Calculated properties

- B₂AsP (R3m, no. 160), periodic 4/4 multilayer: DFT (PBEsol) calculated band gap 0.8 eV
- Cu₃In₃SiSe₈ (P4̄, no. 81): WC calculated band gap 0.3 eV